Simulation summary

DFT-HSE06 run on La4YTi4N10 [I4/mmm] finished: magnetic moment = 0.00 μB/atom